{"formula": "CH3CNCH3* → CH3NCCH2* + H* on the Al-terminated Ni2Al3(10-11) surface", "xc": "RPBE//rev-vdW-DF2", "remark": "not checked against measurements", "reaction energy (each species adsorbed separately) [eV]": -0.31}
{"formula": "reaction Zr(N(CH3)2)2(Cp)* → Zr(N(CH3)2)2* + (Cp)* on Al-terminated D023-ZrAl3(110)", "xc": "RPBE//rev-vdW-DF2", "remark": "this method puts whole depositions too far uphill", "reaction energy (each species adsorbed separately) [eV]": 0.53}
{"formula": "clean Ge(001)-(2×1) apart from the reaction site", "case": "reaction Br* + H* → HBr(g) (recombinative desorption) at neighbouring atoms of two dimers in one row (Ge-Br and Sn-H), slab model with a 2.56 nm² lateral cell", "xc": "r2SCAN+rVV10", "remark": "not checked against measurements", "reaction energy (to the separated products) [eV]": 1.56}
{"formula": "(101) surface of α-cristobalite SiO2 with 4.9 Q³ silanols per nm²", "case": "reaction Sn-O-H* + SiH(NMe2)3 → Sn-O-SiH(NMe2)2* + HNMe2 (next cycle's ligand exchange; following O-H* + SnCl4 → O-SnCl3* + HCl and then O-SnCl3* + H2O → O-SnCl2(OH)* + HCl and then O-SnCl2(OH)* + H2O → O-SnCl(OH)2* + HCl and then O-SnCl(OH)2* + H2O → O-Sn(OH)3* + HCl; the grafted Sn is bonded to one O and one OH of the surface), simulation box cross-sectional area: 1.63 nm2", "xc": "RPBE//r2SCAN+rVV10", "remark": "not checked against measurements; the starting surface has a lower form", "reaction energy (from the separated reactants to the separated products) [eV]": -0.69, "reaction energy (from the separated reactants to the separated products, at the best site found) [eV]": -0.64, "reaction energy (from the separated reactants to the adsorbed products, before desorption) [eV]": -0.47, "desorption energy of the gaseous product [eV]": -0.22}
{"formula": "hydroxylated α-Al2O3 substrate, (0001) face, bridging OH site density 15.3 nm⁻²", "case": "reaction O-H* + (O)2ZrCl2* → (O)3ZrCl* + HCl (later ligand exchange; following O-H* + ZrCl4 → O-ZrCl3* + HCl and then O-H* + O-ZrCl3* → (O)2ZrCl2* + HCl; the grafted Zr is bonded to two O and one OH of the surface), slab model with a 1.37 nm² lateral cell", "xc": "ωB97M-V//r2SCAN+rVV10", "remark": "not checked against measurements; other bonds change too", "reaction energy (to the separated products) [eV]": 1.59}
{"formula": "reaction Al(dmap)Cl2* → Al(dmap)Cl* + Cl* on Al/Cu-terminated θ-CuAl2(101)", "case": "dmap: 1-dimethylamino-2-propoxide", "xc": "rev-vdW-DF2", "remark": "this method puts whole depositions too far uphill", "reaction energy (each species adsorbed separately) [eV]": -0.10}
{"formula": "reaction Cu(iPr-amd)* → Cu* + iPr-amd* on Al/Cu-terminated η2-CuAl(001) (axes b < c < a)", "case": "iPr-amd: N,N'-diisopropylacetamidinate", "xc": "optB88-vdW//rev-vdW-DF2", "remark": "this method puts whole depositions too far uphill", "reaction energy (each species adsorbed separately) [eV]": -0.29}
{"formula": "reaction Pt(Cp)* + O* → Pt* + cyclo[CH(O)CHCHCHCH]* on Pt(111)", "xc": "optB88-vdW//rev-vdW-DF2", "remark": "this method puts whole depositions too far uphill", "reaction energy (each species adsorbed separately) [eV]": 0.30}
{"formula": "reaction SiH2I2* → SiHI2* + H* on Si-terminated CoSi2(111) precovered with 3.6 CO per nm²", "case": "slab area 1.12 × 10⁻¹⁴ cm² per cell", "xc": "RPBE//rev-vdW-DF2", "remark": "not checked against measurements", "reaction energy (each species adsorbed separately) [eV]": -0.29}
{"formula": "(100) ScF3 at the fivefold site", "case": "ligand transfer F* + AlCl(CH3)2 → Cl* + AlF(CH3)2, which hands Cl to a top Sc atom (originally bonded to 5 F; already with 1 Cl in place of as many F), periodic surface cell, 1.62 nm² in area", "xc": "ωB97M-V//r2SCAN+rVV10", "remark": "not checked against measurements; other bonds change too", "reaction energy (from the separated reactants to the separated products) [eV]": 0.18, "reaction energy (from the separated reactants to the adsorbed products, before desorption) [eV]": -1.70, "desorption energy of the gaseous product [eV]": 1.87}
{"formula": "SiBr2Cl* dissociation to SiBrCl* + Br* over Si-terminated HfSi(210) (lattice constants b < c < a)", "xc": "optB88-vdW//rev-vdW-DF2", "remark": "not checked against measurements", "reaction energy (each species adsorbed separately) [eV]": -0.33}
{"formula": "reaction Al(N(CH3)2)2(dmap)* → Al(N(CH3)2)2* + dmap* on Al-terminated NiAl(100)", "case": "dmap: 1-dimethylamino-2-propoxide", "xc": "rev-vdW-DF2", "remark": "this method puts whole depositions too far uphill", "reaction energy (each species adsorbed separately) [eV]": -0.36}
{"formula": "m-WO3(001), clean surface", "case": "etch step *OH + *OH → *O + H2O(g) (H2O forming from OH and a neighbouring OH; once the site has reacted with 2 HF), periodic surface cell, 1.08 nm² in area", "xc": "RPBE//r2SCAN+rVV10", "remark": "not checked against measurements; other bonds change too; the initial surface may have a lower form", "reaction energy (to the separated products, at the best site found) [eV]": -0.28}
{"formula": "the reaction SiH2Cl2* → SiHCl2* + H* on Si-terminated TaSi2(10-12) precovered with 6.5 I per nm²", "case": "1.53 nm² cell", "xc": "rev-vdW-DF2", "remark": "not checked against measurements; the surface itself rearranges; an adsorbed state may be short-lived; it may split as it lands; the layer rearranges into a higher form than its reference, and a lower one may exist; the search may have missed a lower arrangement of the layer", "reaction energy (each species adsorbed separately) [eV]": 0.74}
{"formula": "InGaZnO4 in the amorphous state", "case": "reaction In-O + HBr → In-Br + H-O of one molecule with one In-O bond, one 2.07 Å In–O bond selected for low product energy, attacked In with 6 O neighbours, leaving O with 1 Ga and 2 In neighbours at 98° and 159° to the bond", "xc": "r2SCAN+rVV10", "remark": "this method missed its lab check on reaction energies; a learned potential made the glass; other bonds change too; the search is unsure in glasses with a metal; the molecule falls apart with no barrier", "reaction energy (from the free gas and the empty glass, negative if favourable) [eV]": -0.36}
{"formula": "adsorbate-free Al(111)", "case": "reaction F* + H* → HF (ligand's removal by adsorbed hydrogen; following HF → F* + H*), slab model with a 1.10 nm² lateral cell", "xc": "rev-vdW-DF2//r2SCAN+rVV10", "remark": "not checked against measurements", "reaction energy (to the separated products) [eV]": 1.21, "reaction energy (to the adsorbed products, before desorption) [eV]": 1.06, "desorption energy of the gaseous product [eV]": 0.15}
{"formula": "the reaction Ta(CH3O)4(NH3)* → Ta(CH3O)3(NH3)* + CH3O* on N-terminated ε-TaN(10-11)", "xc": "RPBE//rev-vdW-DF2", "remark": "this method puts whole depositions too far uphill", "reaction energy (each species adsorbed separately) [eV]": -0.23}
{"formula": "bare bixbyite Y2O3(111)", "case": "ligand transfer O* + BF3 → O-BF2* + F*, which hands F to a top Y atom (originally bonded to 5 O), 1.94 nm² cell", "xc": "HSE06-D3(BJ)//r2SCAN+rVV10", "remark": "not checked against measurements; the ligand ends on another atom", "reaction energy (from the separated reactants to the product) [eV]": -2.83}
{"formula": "elementary step CCN* → CN* + C* on CoAl(110) with mixed Al/Co termination", "xc": "rev-vdW-DF2", "remark": "not checked against measurements", "reaction energy (each species adsorbed separately) [eV]": -0.75}
{"formula": "Si2H6* + Cl* → SiH3SiH2* + HCl* on Co/Si-terminated CoSi(100) with 8.5 Cl/nm² precoverage", "case": "slab area 1.17 × 10⁻¹⁴ cm² per cell", "xc": "rev-vdW-DF2", "remark": "not checked against measurements; the surface itself rearranges; it may split as it lands; the layer rearranges into a higher form than its reference, and a lower one may exist", "reaction energy (each species adsorbed separately) [eV]": 0.19}
{"formula": "GeSe in the amorphous state", "case": "reaction Ge-Se + H2O → Ge-OH + H-Se of one molecule with one Ge-Se bond, for cleavage of one representative 2.37 Å bond between the attacked Ge, bound to 2 Se and 2 Ge, and the leaving Se, bridging 2 Ge at 107°", "xc": "r2SCAN on r2SCAN+rVV10 geometries", "remark": "the same calculation in r2SCAN+rVV10 missed its lab check on reaction energies; a learned potential made the glass", "reaction energy (from the free gas and the empty glass, negative if favourable) [eV]": 1.16}
{"formula": "surface reaction MoCl5(ads) + SiH3(ads) → MoCl4(ads) + SiH3Cl(ads) on Si-terminated Mo5Si3(110)", "xc": "RPBE//rev-vdW-DF2", "remark": "this method puts whole depositions too far uphill; a bond is so stretched that an adsorbate may be little more than its pieces", "reaction energy (each species adsorbed separately) [eV]": -0.45}
{"formula": "reaction Ir(MeCp)(cod)* → Ir(cyclo[CCH2CH2CHCHCH2CH2CH])(MeCp)* + H* on Ir(111) precovered with 5.0 O per nm²", "case": "1.61 nm² cell, cod: 1,5-cyclooctadiene", "xc": "r2SCAN+rVV10//rev-vdW-DF2", "remark": "this method puts whole depositions too far uphill; an adsorbate's ring lies on the surface, and has nearly left its metal", "reaction energy (each species adsorbed separately) [eV]": -2.17}
{"formula": "dissociation of adsorbed BH2Cl into adsorbed BH2 and Cl on Rh(100)", "xc": "rev-vdW-DF2", "remark": "not checked against measurements", "reaction energy (each species adsorbed separately) [eV]": -1.20}